Calculated properties

At the r²SCAN+rVV10 shifted to the HSE06 gap level, SrGeSe2 (Pmn21, orthorhombic) shows a n(0) of 3.04, an electronic dielectric constant of 9.26, a 589 nm refractive index of 3.39, a long-wavelength birefringence of 0.281, a birefringence (λ = 589 nm) of 0.763 and a direct absorption onset at α = 1 μm⁻¹ of 1.62 eV.

According to r2SCAN meta-GGA, Na4Pu3VS8 (R-3m) has an electronic density of states N(EF) with SO coupling of 0.74 per eV per atom.